[LAK on r2SCAN geometries] amorphous InGaZnO_x (In/Ga/Zn molar ratio 3/2/1), O atom (bonded to 1 In, 1 Ga and 2 Zn; 3.22 Å from the defect) at interstitial H (charge -1; as a hydroxyl; nearest metals Ga at 2.5 Å, In at 2.6 Å, Zn at 2.6 Å, Zn at 3.0 Å and In at 3.1 Å) (remark: such values missed their lab check; a learned potential made the glass; it may ionize in a larger cell; metals trap two of the electrons, and in HSE06 such forms are almost never as stable as charge +1; includes a lasting rearrangement of the glass): NQCC C_Q for ¹⁷O = -2.01 MHz
[LAK on r2SCAN geometries] amorphous Ga-Zn mixed oxide with a molar Ga-to-Zn ratio of 1:2, O atom (bonded to 1 Ga and 2 Zn; 2.86 Å from the defect) at an O vacancy holding one H (charge +1; as H on metal; the missing O was bonded to 1 Ga and 3 Zn; nearest metals Zn at 1.8 Å, Zn at 1.9 Å, Zn at 2.8 Å, Ga at 3.0 Å and Zn at 3.2 Å) (remark: such values missed their lab check; a learned potential made the glass; includes a lasting rearrangement of the glass): NQCC C_Q for ¹⁷O = 4.77 MHz
[r2SCAN+rVV10//rev-vdW-DF2] Ir(cyclo[CH2CH2CHCHCH2CHCHCH])(MeCp)* → Ir(MeCp)* + cyclo[CH2CH2CHCHCH2CHCHCH]* on Ir(100) (remark: the same calculation in rev-vdW-DF2 missed its lab check; an adsorbate's ring lies on the surface, and has nearly left its metal; close to its periodic image, so may depend on the cell's size; DFT didn't follow the whole path): ETS − EIS, with the adsorbed reactant as initial state = 1.18 eV
[HSE] anatase titanium dioxide, Mg_Ti, total magnetization (μB): 2 for q = +2, 1 for q = +1 (remark: the same atoms are lower as another defect): ΔQ in the one-dimensional configuration coordinate diagram (+2/+1) = 2.25 amu^½ Å, ΔR_max between charge states +2 and +1 = 0.17 angstrom
[RPBE on r2SCAN geometries] IrAl (Pm-3m), Na on Al's site (remark: not checked against measurements; may not be converged with the cell's size): Na impurity formation energy, referenced to bulk Na and bulk Al = 2.05 eV
[LDA + Kubo-Greenwood on PBEsol geometries] molybdenum (Im-3m), randomly distributed substitutional Mn on Mo sites, c = 3.0/100 per lattice site, FM starting guess, static ions, averaged over current directions, 1/ρ = 1/ρ_↑ + 1/ρ_↓ (remark: the extrapolation to zero broadening is over 20% unsure; spin mixing could raise it severalfold; functionals differ widely on it): residual electrical resistivity = 1.4 micro-ohm cm, ratio of residual resistivity ρ0 to defect content = 0.47 μΩ cm per % of sites
[harmonic transition-state theory on rev-vdW-DF2] surface reaction SiH4_ad → SiH3_ad + H_ad on Si-terminated WSi2(112) (tetragonal phase) in the presence of 14.5 coadsorbed O per nm², slab cell with a surface area of 1.24 nm² (remark: this method missed its lab check on clean surfaces' barriers; the surface itself rearranges; the layer has a lower arrangement that the search missed; the barrier may be too high, as the path starts above the reactants' lowest state; the layer rearranges into a higher form than its reference, and a lower one may exist; may include a further rebuilding of the surface): log10(kf/s⁻¹) at 200 °C = -10.7, log10(kf/s⁻¹) at 300 °C = -6.7, log10(kf/s⁻¹) at 400 °C = -4.0
[PBEsol ΔSCF on r2SCAN+rVV10 geometries] monoclinic HfO2(-111) fluorinated to 18.3 F atoms/nm², surface Hf atom (bonded to 4 O and 4 F; 2.4 Å below the adsorbate-free surface's top heavy atom; one of 3 alike) beside intact adsorbed Sn(NMe2)4, coverage = 0.76/nm2 (remark: its lab check passed, but had no case like this; the surface is metastable, as it has a lower form; a bond of the surface opens; less sure for a transition metal in a compound): Hf 4f7/2 chemical shift referenced to the substrate's own Hf 4f7/2 line = 0.77 eV
[r2SCAN with a full core hole] amorphous In-Ga-Zn oxide (In:Ga:Zn = 1:1:2), O atom (of a hydroxyl; neighbours Zn at 2.09 Å (which has 4 O), In at 2.16 Å (6 O), In at 2.32 Å (5 O); H at 0.995 Å; 1.0 Å from the defect) at interstitial H (charge +1; as a hydroxyl; nearest metals Zn at 2.5 Å, Zn at 2.5 Å, In at 2.7 Å, In at 2.7 Å and In at 2.7 Å) (remark: such values missed their lab check; a learned potential made the glass; includes a lasting rearrangement of the glass): shift in the O K-edge absorption threshold with respect to the same atom without the defect = 1.62 eV, O K-edge XANES centroid shift (same atom, with defect minus without) = 0.89 eV
[r2SCAN+rVV10] zero-bias junction of FE ZrO2(001) (Pca2_1) with Ti-terminated TiB2(0001) on both sides, abrupt single-domain model, 8 cation planes across the film, AlB2-type TiB2 lattice-matched to the film by strain, polarization (cubic fluorite reference) pointing toward higher plane numbers (remark: not checked against measurements; the film became distorted at an interface): cation ⟨q_Bader⟩ in cation layer 7 = 2.54 e, cation ⟨q_Bader⟩ in cation layer 8 = 1.99 e
[r2SCAN+rVV10] Ti-alloyed polar Pca2₁ Hf0.5Zr0.5O2 with Ti on 12.5% of cation sites, (111) film, -2% epitaxial strain, one Hf14Zr14Ti4O64 SQS supercell: CN_eff(Ti) = 6.3, average bond length of Ti = 2.016 angstrom, CN_eff(Hf) = 6.8, average bond length of Hf = 2.114 angstrom, CN_eff(Zr) = 6.7, average bond length of Zr = 2.127 angstrom
[optB88-vdW on rev-vdW-DF2 geometries] bare Co(0001), ordered monolayer of the sulfonic acid C10H5F17O3S (R-SO3H → RSO3* + ½ H2, R = 1H,1H,2H,2H-perfluorodecyl), 3.81 molecules per nm², 2 per cell (remark: not checked against measurements; uncertain by about 0.2 μB): spin moment of the ferromagnetic slab after coating minus that before = -0.1 μB per molecule
[RPBE//rev-vdW-DF2] SiH3Cl* → SiH2Cl* + H* on CsCl-type RuSi(110), Ru/Si termination, 2.1 C(CH2)3 per nm² precoverage, 0.97 nm² cell, tmm: trimethylenemethane (remark: it may split as it lands): ETS − EIS, with the adsorbed reactant as initial state = 0.33 eV
[r²SCAN] amorphous In-Ga mixed oxide with a molar In-to-Ga ratio of 2:1, O atom (bonded to 1 In and 2 Ga; 2.71 Å from the defect) at interstitial H (charge -1; as H on metal; nearest metals Ga at 1.5 Å, In at 2.5 Å, Ga at 2.6 Å, Ga at 3.1 Å and In at 3.4 Å) (remark: such values missed their lab check; a learned potential made the glass; usually not the lowest form at this charge; includes a lasting rearrangement of the glass): NQCC C_Q for ¹⁷O = 5.94 MHz, quadrupole asymmetry parameter η = 0.20
[r2SCAN+rVV10 on rev-vdW-DF2 geometries] pristine RuAl(110), ordered monolayer of the phosphonic acid C4H11O3P (R-PO(OH)2 → RPO3* + H2, R = butyl), molecules packed at 3.99 per nm², 1 to a cell (remark: not checked against measurements; r2SCAN+rVV10's magnetism here may be an artefact): monolayer formation energy per molecule from the uncoated substrate and the vapor (negative values favorable) = -2.10 eV, φ (uncoated substrate) = 4.81 eV
[r2SCAN+rVV10] short-circuited Ru(0001)/Hf0.5Zr0.5O2(001)/Ru(0001) capacitor with a polar Pca2_1 film, 8 cation planes thick, ordered alloy, hcp Ru strained to fit the film, abrupt single-domain model, polarization counted from cubic fluorite, polarized from bottom to top, with one O vacancy in the outermost layer at the top interface, one per 79 Å², neutral cell (remark: not checked against measurements; the electrode is strained by up to 5.9%): relaxed vacancy–Zr nearest-neighbor distance = 2.35 angstrom, relaxed vacancy–Ru nearest-neighbor distance = 2.28 angstrom, relaxed vacancy–O nearest-neighbor distance = 2.45 angstrom, relaxed vacancy–Hf nearest-neighbor distance = 2.00 angstrom